{"compound": "Ag3In4", "space_group": "I4/mmm, no. 139", "system": "+3% isotropic strain within the (001) plane", "method": "DFT (PBE)", "DOS near EF (about ±0.2 eV) [states/eV per atom]": 0.350}